Computed values

PET-OMAD-S+D3(BJ) (machine-learned potential) gives a sheet of 2H-gallium(II) sulfide (1-layer-thick film) a ΔE_f of -0.66 eV per atom. r2SCAN predicts that Pb2STe in Cm, #8 has a ΔE_f of -0.57 eV per atom. MACE-MPA-0 (machine-learned potential) gives NbWGe2Si2 in Amm2, #38 a ΔE_f of -0.26 eV per atom. PBE gives LiAg3O2 in Ibam, #72 a ΔE_f of -0.58 eV per atom.